DFT results

- Pt2NiGe2 (Amm2), +0.5% uniaxial strain along [100]: GGA-PBE longest distance from Ge to its first shell of neighbours 2.736 Å, mean transverse strain -0.256 %
- CuCo2Ge2 (Pmma), +0.8% biaxial strain in the (100) plane: GGA-PBE longest distance from Ge to its first shell of neighbours 2.667 Å, strain normal to the (100) plane -0.537 %
- SnSi3Ge4 (Amm2), -2% biaxial strain in the (001) plane: GGA-PBE longest distance from Ge to its first shell of neighbours 2.590 Å, strain normal to the (001) plane 1.427 %
- Si2GeO6 (C222), -1.6% biaxial strain in the (001) plane: GGA-PBEsol longest distance from Ge to its first shell of neighbours 1.728 Å, strain normal to the (001) plane 1.966 %
- MnP-type platinum monogermanide, +1% biaxial strain in the (001) plane: GGA-PBEsol longest distance from Ge to its first shell of neighbours 2.682 Å, strain normal to the (001) plane -1.103 %
- Ge2BiSbS5 (Cm), -1.5% uniaxial strain along [001]: r²SCAN longest distance from Ge to its first shell of neighbours 3.450 Å, mean transverse strain 0.380 %
- GeSi2N4 (Cc), -3% biaxial strain in the (001) plane: GGA-PBE longest distance from Ge to its first shell of neighbours 1.835 Å, strain normal to the (001) plane 1.782 %
- Na2GeO3 (Cmc21), -3% biaxial strain in the (001) plane: r²SCAN longest distance from Ge to its first shell of neighbours 1.823 Å, strain normal to the (001) plane 3.067 %
- SnGeO4 (Pmn2_1), +1.5% uniaxial strain along [100]: GGA-PBEsol longest distance from Ge to its first shell of neighbours 1.979 Å, mean transverse strain -0.516 %
- SiGe (Imm2): GGA-PBEsol longest distance from Ge to its first shell of neighbours 2.461 Å
- Ge4SSe2Te (Pm), -0.5% biaxial strain in the (001) plane: rev-vdW-DF2 longest distance from Ge to its first shell of neighbours 2.614 Å, strain normal to the (001) plane 0.205 %
- GeSi3O8 (Pmmm), -1% uniaxial strain along [001]: GGA-PBEsol longest distance from Ge to its first shell of neighbours 1.871 Å, mean transverse strain 0.100 %
- Ge4SSe3 (Pm), -2.4% biaxial strain in the (001) plane: rev-vdW-DF2 longest distance from Ge to its first shell of neighbours 2.614 Å, strain normal to the (001) plane 0.795 %
- GeSi5 (Pmma), at 3 GPa: GGA-PBE longest distance from Ge to its first shell of neighbours 2.397 Å, change in volume -3.257 %
- W5Ge3Si7 (Fmm2), +1.5% biaxial strain in the (001) plane: GGA-PBE longest distance from Ge to its first shell of neighbours 2.748 Å, strain normal to the (001) plane -0.553 %
- thortveitite-type In2Ge2O7 (C2/m), -1% uniaxial strain along [001]: GGA-PBEsol longest distance from Ge to its first shell of neighbours 1.765 Å, mean transverse strain 0.361 %
- Ge7Si5 (Cm), -3.6% biaxial strain in the (001) plane: GGA-PBEsol longest distance from Ge to its first shell of neighbours 2.444 Å, strain normal to the (001) plane 2.478 %